Simulation summary

Formula; Symmetry; Case; Theory; Remark; Formation energy [eV atom⁻¹]
Na2MnF6; P-31m; in the ferromagnetic phase; TM; doubtful: it includes the strain energy of another functional's geometry; -2.68
Na4HClBr2; P2/m; -; PET-OMAD-S (machine-learned potential); -; -1.30
CS2; Pbcn; -; rVV10; -; 0.13
MgCdZnHgSe4; Pmm2; -; GGA-PBEsol; -; -0.64
WPt2S4Se2; P3m1; -; vdW-DF-cx; doubtful: it includes the strain energy of another functional's geometry; -0.50
Sc2TiC2; C2/m; -; GGA-PBEsol; -; -0.54
SrMgCr2O8; I-4m2; -; WC; doubtful: it includes the strain energy of another functional's geometry; -2.21
Ir21B6Sn2; Fm-3m; -; r²SCAN; -; -0.08
CaLaPt2Si4; Amm2; -; r²SCAN; -; -0.97
In3GaAs3P; P4/mmm; -; WC; doubtful: it includes the strain energy of another functional's geometry; -0.04
La3LuSc2O9; P3m1; -; HSE; -; -3.51
Ni2Ga2S5; P6_3/mmc; -; r²SCAN+rVV10; -; -0.64
A15 V3Pb; -; -; HSE; -; 0.14
AsS2; C2; -; LAK; doubtful: it includes the strain energy of another functional's geometry; -0.17
Ag3TlGa2Se6; I-4; -; OFR2; doubtful: it includes the strain energy of another functional's geometry; -0.38
CuAsSeTe; R-3m; -; DFT-LDA; doubtful: it includes the strain energy of another functional's geometry; 0.05